First-principles data

With r2SCAN, we obtain for substitutional Sb on the Mo site in MoSiC2 (space group P-4m2) (1 in every 8 substituted) (remark: doubtful: it includes the strain energy of another functional's geometry) a substitution energy of 0.79 eV.
Calculations on Co substituting for Ru in Ru (space group Fm-3m) (1 in 27) with PBEsol yield a substitution energy of 0.27 eV.
With PET-OMAD-S (machine-learned potential), we obtain for Cd substituting for Zn (next to 3 Se and 1 Te) in Zn2SeTe (space group P3m1) (1 in 18) a substitution energy of 0.04 eV.
With PBE, we obtain for Ir substituting for Ru in LaRu2Cd2B (space group P4/mmm) (1 in 8) (remark: doubtful: it includes the strain energy of another functional's geometry) a substitution energy of -0.66 eV.